Simulation summary

Formula & Space group & Case & Theory & Energy of formation [eV] \\
\hline
AgLi & No. 156 & point defect Va_Ag^{×} (site 2 of 2), 36-atom supercell, Ag-rich conditions & PBE & 0.91 \\